Within r2SCAN molecular dynamics, the recoil ejection of S from the surface of clean Cu(110) + 16.7 S/nm² (kick along the outward normal to the S atom, which has 4 S-Cu bonds to the surface and is outermost, 0.72 nm² cell at 0 K, one trajectory after a recoil of 5.734 eV) is found to have a kinetic energy of the S along the normal (at 9.11 fs) of 5.07 eV, a kinetic energy of the S along the normal (at 19.53 fs) of 3.59 eV, a kinetic energy of the S along the normal (at 32.38 fs) of 2.21 eV, a kinetic energy of the S along the normal (at 45.71 fs) of 1.43 eV, a kinetic energy of the S along the normal (at 66.15 fs) of 0.78 eV and a kinetic energy of the S along the normal (at 91.38 fs) of 0.43 eV.